Computed values

compound  symmetry  system  functional  remark  result
NbVI6  P-31m  neutral Ar interstitial, 24-atom cell  r2SCAN+D3(BJ)  doubtful  net magnetic moment of the simulation cell (spin only) 5.995 μ_B
rhombohedral CdCrF6  R-3  gallium-for-cadmium substitution, 1 in every 4 substituted  r2SCAN  -  net magnetic moment of the simulation cell (spin only) 9 μ_B; largest on-site spin moment 2.005 μ_B